DFT results

| Formula | Space group | Method | Result |
|---|---|---|---|
| SrBiS2F | P4/nmm, tetragonal | r²SCAN+rVV10 | density 5.58 g/cm³; energy relative to the most stable decomposition products -6 meV/atom; cohesive energy per atom 4.33 eV atom⁻¹ |
| YScAl2O6 | Pmn21, orthorhombic | r²SCAN | density 4.83 g/cm³; cohesive energy per atom 6.83 eV atom⁻¹ |